Calculated properties

Crystal & Space group & System & Theory & Remark & Result \\
\hline
wurtzite Ga0.75Sc0.25N doped with 12.5% La on the cation sites & - & stress-free, single Ga30Sc12La6N48 special quasirandom structure, collective polarization reversal through the hexagonal-BN-like intermediate & PBEsol & not checked against measurements & switching barrier 204.9 meV per formula unit; energy of the reversed state relative to the start, with the dopants left in place 4.5 meV per formula unit; spontaneous polarization (half the charge switched along c) 108.1 μC/cm² \\
dimolybdenum nitride & I41/amd & r2SCAN-optimized geometry & LAK & the lattice has imaginary phonons at 295 K in one or more functionals & ballistic conductance per area (across the (001) plane) 0.839 ×10¹⁵ S/m²; ballistic conductance per area (across the (100) plane) 0.909 ×10¹⁵ S/m²; ballistic conductance per area (across the (110) plane) 0.906 ×10¹⁵ S/m²; ballistic conductance per area (across the (101) plane) 0.908 ×10¹⁵ S/m²; ballistic conductance per area (across the (111) plane) 0.911 ×10¹⁵ S/m² \\
aqueous cleavage of the Si-O bond of SiF3-OAs(OH)2 (a cluster model of arsenic-doped oxide) by water (helped by H3PO4) & - & 3 added explicit waters, c(etchant) = 1 mol/L, along the associative path & LC-ωPBE-D3(BJ)/SMD//B3LYP-D4 & this method missed its lab check & Gibbs energy barrier at 25 °C (largest rise from the reactants or any minimum reached first) 29.7 kJ/mol; log10 of the Eyring rate per bond in s⁻¹ (25 °C, 1 mol/L of etchant) 7.6 \\
alpha-quartz SiO2 & P3221 & C on O's site next to C on O's site, charge -1, spin 1/2, about C1 symmetry, nucleus: O with 2 Si at 1.59 to 1.63 Å, 3.66 Å from the atom with the most spin & HSE06 & - & isotropic ¹⁷O hyperfine coupling a -23.6 MHz; axial ¹⁷O hyperfine coupling b (A∥ = a + 2b) -1.66 MHz; quadrupole coupling eQVzz/h of ¹⁷O -5.47 MHz; field-gradient asymmetry η 0.10; net spin on the atom (in its Voronoi cell) 0.015 electrons; net s spin on the atom (in its PAW sphere) 0.003 electrons \\
α-germanium selenide & - & Zr at the Ge position & HSE06 & a less sure level & zero phonon line (electron capture at charge +2) 0.78 eV; relaxation energy (electron capture at charge +2) 0.46 eV; mean phonon energy (electron capture at charge +2) 9 meV; lower bound on the Huang Rhys factor (electron capture at charge +2) 51.2; classical barrier to nonradiative capture (electron capture at charge +2) 0.06 eV \\
gaseous WF2Cl3 & - & name: trichlorodifluorotungsten & binary-encounter-Bethe (BEB) theory on Hartree-Fock orbitals with an ωB97M-V threshold & not checked against measurements; Hartree-Fock's electronic state may differ from DFT's & electron-impact ionization rate coefficient (Maxwellian electrons, kT = 2 eV) 1.7e-16 m³/s; electron-impact ionization rate coefficient (Maxwellian electrons, kT = 3 eV) 1.7e-15 m³/s; electron-impact ionization rate coefficient (Maxwellian electrons, kT = 5 eV) 1.4e-14 m³/s; electron-impact ionization rate coefficient (Maxwellian electrons, kT = 10 eV) 8.3e-14 m³/s \\
gas-phase reaction WO2I2 → WOI2 + O & - & - & ωB97M-V//PBE0-D3(BJ) in PySCF & not checked against measurements; unsure, as CCSD(T) disagrees & bond dissociation enthalpy at 298 K 641.9 kJ/mol \\
amorphous In-Ga-Zn oxide (In:Ga:Zn = 1:2:1) & - & In atom (neighbours O at 2.10, 2.12, 2.16, 2.19, 2.20 and 2.23 Å; nearest metal Ga at 2.92 Å; 4.33 Å from the defect) at an O vacancy (charge +1; the missing O was bonded to 1 In and 2 Ga; nearest metals In at 1.7 Å, Ga at 2.0 Å, Ga at 2.0 Å, Ga at 3.6 Å and Ga at 3.8 Å) & LAK on r²SCAN geometries & a learned potential made the glass; this form is never the stable one in HSE06 & net s spin on the atom (in its PAW sphere) 0.002 electrons; net p spin on the atom (in its PAW sphere) -0.001 electrons; net d spin on the atom (in its PAW sphere) 0.001 electrons \\
amorphous Si3N4 with 4.3 NH2 and 4.3 NH per nm² & - & reaction [C2H2N3]* + MoCl5 → Cl* + [C2H2N3]MoCl4 at a full inhibitor layer of 1,2,4-triazole (bound by triazole + NH2* → C2H2N3* + NH3; 3.4 per nm²), 1.16 nm² cell, gas at 10 Pa & transition-state theory on r²SCAN+rVV10 & not checked against measurements; from a constrained structure, not a true saddle; its edge-sharing tetrahedra may be unusually reactive; one patch of a glass that a learned potential made; the slab has a lower form; with estimated vibrations & Arrhenius activation energy of the reaction from the adsorbed state (400 °C) 2.53 eV; log10 of the prefactor of the reaction from the adsorbed state in s⁻¹ (400 °C) 13.2; log10 of the rate constant of the reaction from the adsorbed state in s⁻¹ (400 °C) -5.7; log10 of the reverse rate constant in s⁻¹ (400 °C) 1.6; log10 of the reaction probability per collision (400 °C) -13.7 \\
4H-silicon carbide & P63mc & N–N defect pair (N_i–N_i), 4H polytype, charge -1, spin 1/2, about C1 symmetry, nucleus: Si with 4 C at 1.90 to 1.99 Å and 1 N at 1.97 Å, 1.97 Å from the atom with the most spin & r²SCAN on HSE06 geometries & this charge is never the stable one & net spin on the atom (in its Voronoi cell) 0.009 electrons \\
gaseous InCl2(NHtBu) & - & name: (tert-butylamido)dichloroindium & ωB97M-V//ωB97X-D3(BJ) & - & change in the anion's energy on relaxing from the neutral's geometry -1.40 eV \\
gaseous RhCp(CO)⁺ & - & doublet, cation of: carbonyl(cyclopentadienyl)rhodium & ωB97X-D3(BJ) & - & zero-point energy 2.531 eV \\
cadmium selenide & F-43m & APB on (110), after in-plane rigid-body translation from the ideal configuration & r2SCAN & - & expansion normal to the fault 0.115 Å \\
wurtzite Al0.75Sc0.25N doped with 16.7% Y on the cation sites & - & biaxially strained (+1%) (0001) film, single Al28Sc12Y8N48 SQS, coherent polarization reversal through the layered hexagonal phase & PBEsol & not checked against measurements & switching barrier 142.3 meV per formula unit; energy of the reversed state relative to the start, with the dopants left in place -0.2 meV per formula unit \\
polar orthorhombic ZrO2 (space group 29) with cation-site Fe at 18.8% and compensating O vacancies on 4.69% of the O sublattice & - & σ = 0, Zr26Fe6O61 SQS (one configuration), monodomain, direction 1 = longest axis, direction 3 = +P defined from the fluorite structure & HSE06 & not checked against measurements & elastic constant C11 229 GPa; elastic constant C22 333 GPa; elastic constant C33 330 GPa; elastic constant C23 98 GPa; elastic constant C13 51 GPa; elastic constant C12 86 GPa \\
a-InGaZnO4 at a low density of 4.75 g/cm³ & - & O atom (neighbours Ga at 1.79 Å (which has 4 O), In at 2.09 Å (5 O), In at 2.21 Å (4 O); 2.82 Å from the defect) at an O vacancy (charge 0; the missing O was bonded to 1 In, 1 Ga and 1 Zn; nearest metals In at 1.5 Å, Zn at 1.7 Å, Ga at 2.7 Å, Zn at 2.9 Å and Zn at 3.5 Å), broadening width 1 eV, energies corrected to reproduce the experimental peak in ZnO & r²SCAN with half a core hole & not checked against measurements; a learned potential made the glass; includes a lasting rearrangement of the glass & peak cross-section of the O K-edge absorption (1st of 5 peaks) 0.93 Mb; peak cross-section of the O K-edge absorption (2nd of 5 peaks) 0.95 Mb; peak cross-section of the O K-edge absorption (3rd of 5 peaks) 0.93 Mb; peak cross-section of the O K-edge absorption (4th of 5 peaks) 0.73 Mb; peak cross-section of the O K-edge absorption (5th of 5 peaks) 0.64 Mb \\